1. isolated slab of 6 cation layers cleaved from bulk rutile TiO2 (P42/mnm) along the (110) plane, 2×1, no adsorbates, 2 Lu_Ti + 1 V_O / 38 Å², dopants in the outermost cation layer: LDA on r2SCAN+rVV10 geometries (remark: the same calculation in r2SCAN+rVV10 missed its lab check) segregation energy of Lu from the film's middle, negative if favorable -0.587 eV per Lu